DFT results

At the r²SCAN level, an O atom (bonded to 1 In and 3 Zn; 2.91 Å from the defect) at interstitial H (charge -1; as H on metal; nearest metals Zn at 1.7 Å, Ga at 1.8 Å, Zn at 2.2 Å, Ga at 2.9 Å and Ga at 3.1 Å) in amorphous InGaZnO4 of low density (5.53 g/cm³) (remark: not checked against measurements; a learned potential made the glass; usually not the lowest form at this charge; without the cell's charged background, about 0.2 eV higher per unit of positive charge; with the core hole its sign may differ) shows an initial-state O 1s core-level shift (CLS) from the mean O binding energy in the defect-free film of -0.07 eV and a ΔEB(O 1s, initial state) with respect to the same site in the defect-free cell of -0.13 eV.